Task: estimate the DFT-r2SCAN result for Al3SiS6 (P-6, No. 174).
Answer: formation energy -0.99 eV/atom

Task: estimate the DFT-r2SCAN result for BeGaBO4 (R-3, No. 148).
Answer: formation energy -2.46 eV/atom

Task: estimate the HSEsol result for BeGaNS (R3m, No. 160).
Answer: formation energy -0.89 eV/atom

Q: What does DFT-PBEsol give for Co3IrGa4 (Im-3m, No. 229)?
A: The formation energy is -0.31 eV/atom.

Task: estimate the r2SCAN+rVV10 result for Mg3ZnO2(NO3)(OH)3 (P21, No. 4).
Answer: formation energy -1.74 eV/atom

In experiments on VO2 (II), the formation enthalpy is -721 kJ/mol, or -2.49 eV/atom (298 K).
Q: What does DFT-r2SCAN give for VO2 (I-4m2)?
A: The formation energy is -2.44 eV/atom.

Q: What does DFT-r2SCAN give for Sc2Ru3Si (P63/mmc, No. 194)?
A: The formation energy is -0.62 eV/atom.

When InS (Pnnm) is measured, the formation enthalpy is -138.1 kJ/mol (298.15 K).
Q: What does DFT-r2SCAN give for InS (C2/m)?
A: The formation energy is -0.66 eV/atom.

Q: What does DFT-HSE06 give for HfW2O8 (C2/c, No. 15)?
A: The formation energy is -2.51 eV/atom.

Q: What does DFT-r2SCAN give for GdAuO3 (Pbcm, No. 57)?
A: The formation energy is -2.04 eV/atom.

Q: What does DFT-r2SCAN give for Sr18PdTi6Ge2O36 (Fmmm, No. 69)?
A: The formation energy is -3.05 eV/atom.

Q: What does rev-vdW-DF2 give for Ta3C (Immm, No. 71)?
A: The formation energy is -0.30 eV/atom.

Q: What does DFT-r2SCAN give for Zn2Sb3As (P41, No. 76)?
A: The formation energy is -0.11 eV/atom.

Task: estimate the DFT-r2SCAN result for RbK3Mg2Sb2 (P4mm).
Answer: formation energy -0.52 eV/atom

Task: estimate the DFT-PBEsol result for TiV2C3 (P21/m, No. 11).
Answer: formation energy -0.66 eV/atom

Task: estimate the DFT-r2SCAN result for MgZn4O5 (Imm2, No. 44).
Answer: formation energy -1.87 eV/atom

Task: estimate the DFT-r2SCAN result for SrCa3Si8 (P-3m1).
Answer: formation energy -0.41 eV/atom

Q: What does DFT-r2SCAN give for TaNb3C4 (Pm-3m)?
A: The formation energy is -0.65 eV/atom.

Q: What does DFT-HSE06 give for In2HfO5 (Pnma)?
A: The formation energy is -2.27 eV/atom.

Task: estimate the DFT-r2SCAN result for Ca4DyO5 (I4/m, No. 87).
Answer: formation energy -3.17 eV/atom

Task: estimate the DFT-r2SCAN result for CdZn2S3 (Cc, No. 9).
Answer: formation energy -0.91 eV/atom

Q: What does DFT-r2SCAN give for Nb2CH (P3m1, No. 156)?
A: The formation energy is -0.56 eV/atom.

Q: What does r2SCAN+rVV10 give for OsSiTe (P21/c, No. 14)?
A: The formation energy is -0.14 eV/atom.

Task: estimate the PBE0 result for Ra6LuAc(BO3)6 (R-3, No. 148).
Answer: formation energy -2.91 eV/atom